At the HSE06 on r2SCAN geometries level, an O atom (bonded to 1 In, 2 Ga and 1 Zn; 2.58 Å from the defect) at an O vacancy holding two H (charge +2; as one H on metal and a hydroxyl; the missing O was bonded to 2 In and 1 Ga; nearest metals Ga at 1.8 Å, In at 2.1 Å, In at 3.0 Å, Ga at 3.7 Å and Ga at 3.7 Å) in amorphous InGaZnO4 (a-InGaZnO4) (remark: such values missed their lab check; a learned potential made the glass; the sign means little, as η is near 1) shows a quadrupole coupling C_Q of ¹⁷O of -3.88 MHz.